First-principles data

gadolinium ditelluride (#71) / DFT (r2SCAN) / shear modulus of elasticity: 21 GPa / Young's modulus (Y): 55 GPa